First-principles data

Within AK13, MgZn3Te2SSe in Amm2 is found to have a direction-averaged optical dielectric constant of 5.547 and a mean long-wavelength refractive index of 2.355.
Within HSE06 hybrid DFT, AuBiS2 in R-3m, #166 (+1.5% biaxial strain parallel to (0001)) is found to have a computed energy gap of 1.14 eV.
Within DFT-LDA, NaRbS4Ta2 in P-3m1, #164 is found to have a computed energy gap of 0.49 eV.
Within DFT (PBEsol), Ag5Pt2 in C2/m, #12 is found to have a formation energy of 0.02 eV atom⁻¹.
Cs2S4SnTh in P2/m, #10 was studied in r2SCAN meta-GGA (remark: without LO-TO splitting), where its highest optical phonon frequency at Γ equals 287 cm⁻¹.
BeCdSe2 in Pmn21, #31 was studied in DFT (PBEsol), where its effective mass of electrons equals 0.15 m_0.
CoSi2V2 in Immm, #71 was studied in HSE06 hybrid DFT, where its formation energy equals -0.41 eV atom⁻¹.
K4Pd2SeTe3 in Cm, #8 was studied in r2SCAN meta-GGA, where its Se–neighbour distance averaged over the 2 closest atoms equals 2.539 Å and its Te–neighbour distance averaged over the 2 closest atoms equals 2.654 Å.
Within DFT (PBEsol), Au5Ni in Cmmm, #65 is found to have a formation energy of 0.05 eV atom⁻¹.
Al3P2Sb in I-4m2, #119 (uniaxial [001] strain of +2%) was studied in SCAN0, where its computed energy gap equals 2.26 eV.
Within rVV10, CdO4Sn3 in Amm2, #38 is found to have a lowest optical phonon frequency at Γ (imaginary shown as negative) of 65.18 cm⁻¹.
Cu5SeZn in P4/mmm, #123 was studied in HSE06 hybrid DFT, where its computed energy gap equals 0.00 eV.
Within r2SCAN meta-GGA, Si9Sn in Imm2, #44 is found to have a density ρ of 2.885 g/cm³, an average nearest-neighbor distance of 2.374 Å, a cell parameter a of 3.921 Å, a b lattice parameter of 19.63 Å, a length of lattice vector c of 5.555 Å and a Si–neighbour distance averaged over the 4 closest atoms of 2.390 Å.
Within DFT (PBEsol), AsCa2LiNaP in Pm, #6 (superlattice, 2/2 stacking) is found to have a VRH shear modulus G of 21.31 GPa, an E_Hill of 54.08 GPa, a Poisson's ratio (Hill) of 0.269, a polycrystalline longitudinal sound velocity of 5.261 km s⁻¹, a shear sound speed (polycrystalline) of 2.958 km s⁻¹ and a Debye temperature (elastic) of 337.2 K.
Within PBEsol+D3(BJ), AlLaLi2O4 in I-42m, #121 (remark: doubtful: it includes the strain energy of another functional's geometry) is found to have a formation energy of -2.91 eV atom⁻¹.
Au2In2SSe3 in Pm, #6 was studied in r²SCAN+D3(BJ), where its lowest optical phonon frequency at Γ (imaginary shown as negative) equals 35.11 cm⁻¹.
beta-O3Te was studied in DFT (PBEsol), where its ε_s equals 14.7.
Within r2SCAN meta-GGA, As4Ga2SiZn in I-42m, #121 (remark: without LO-TO splitting) is found to have a highest optical phonon frequency at Γ of 385 cm⁻¹.
Within PET-MAD-S 1.6 (machine-learned potential), 2H-AlP (pressurized to 6 GPa) is found to have a cell volume per atom of 19.3 A^3/atom.
Within DFT-LDA, Y2PdAg in P4/mmm (+1% biaxial strain in the (110) plane) is found to have a cell volume per atom of 21.4 A^3/atom.
AlCuGaZr in Pmmm, #47 was studied in PET-MAD-S 1.6 (machine-learned potential), where its formation energy equals -0.47 eV atom⁻¹.
Within HSE06 hybrid DFT, CuSn in R-3m, #166 (remark: doubtful: it includes the strain energy of another functional's geometry) is found to have a formation energy of 0.14 eV atom⁻¹.
Within HSE06 hybrid DFT, Y2ZrN3 in I4/mmm is found to have a cell volume per atom of 13.5 A^3/atom.
Hf2O8SiSn in Cmmm, #65 was studied in mBJ, where its computed E_g^dir equals 3.667 eV.